Calculated properties

An F atom (bonded to Al of the surface; accepting an H bond from O) of reacted F2 (split into 2 × F (on Al)) on amorphous Al2O3 with 7.2 OH per nm² (coverage 0.90 per nm²) was studied in r²SCAN ΔSCF on r²SCAN+rVV10 geometries (remark: its lab check passed, but had no case like this; one small patch, and a learned potential made the glass; the surface is metastable, as it has a lower form; other products may be lower), where its binding energy E_b of the fluorine 1s level with respect to the vacuum level of the surface without adsorbates (calibrated to one measured line) equals 691.23 eV.